crystal & space group & method & remark & bulk modulus [GPa] \\
\hline
GaCuRhMg & #47 & DFT-PBEsol & - & 136 \\
MoMnAl & I4mm & HISS & - & 213 \\
Al$_{2}$Ti$_{3}$La$_{3}$C$_{2}$ & #69 & PET-MAD-S 1.6 (machine-learned potential) & - & 78 \\
ZrSrF$_{6}$ & #225 & DFT-PBEsol & - & 51 \\
GaIn$_{2}$BP$_{3}$Sb & #38 & DFT-PBEsol & - & 75 \\
Al$_{4}$GeO$_{8}$ & #12 & DFT-PBEsol & - & 180 \\
PtTaSr & #129 & SevenNet-l3i5 (machine-learned potential) & doubtful: it relaxed to a cell whose proportions differ from the given one's by over 8% & 76 \\
Al$_{3}$AgTi$_{2}$ & #65 & DFT-PBEsol & - & 119 \\
FePd2Cu & P4/mmm & EAM (force field) & - & 165 \\
CaPdNiP2 & I-4m2 & PET-OMat-S (machine-learned potential) & - & 113 \\
ordered Sr$_{0.75}$Ca$_{0.25}$S & #123 & DFT-PBEsol & - & 55 \\
ordered Rb$_{0.8}$Cs$_{0.2}$H & #166 & DFT-PBEsol & - & 12 \\
ordered Ga$_{0.5}$Al$_{0.5}$P & #11 & DFT-PBEsol & - & 78 \\
MnMo$_{2}$W & #216 & hybrid DFT (HSE06) & - & 288 \\
ordered Ti$_{0.5}$Zr$_{0.5}$VN$_{2}$ & #156 & DFT-PBEsol & - & 238 \\
ZnCuAuPd & #47 & DFT-PBEsol & - & 170 \\
VAuAl & P63/mmc & DFT-PBEsol & not the ground state & 145 \\
In$_{4}$CdP$_{4}$S & #160 & PET-OMAD-S (machine-learned potential) & - & 62 \\
GaPd$_{2}$Mg & #123 & SOGGA & - & 142 \\
PdNi2Ga & P4/mmm & DFT-PBEsol & - & 198 \\
Hg$_{2}$Cd$_{4}$S$_{3}$Se$_{3}$ & #8 & DFT-PBEsol & - & 56 \\
Fe$_{2}$SrSiP & #107 & DFT-PBEsol & - & 87 \\
LaY3O4F4 & I4mm & SevenNet-l3i5+D3(BJ) (machine-learned potential) & - & 120 \\
Sn$_{3}$CuBa & #107 & optB88-vdW & - & 48 \\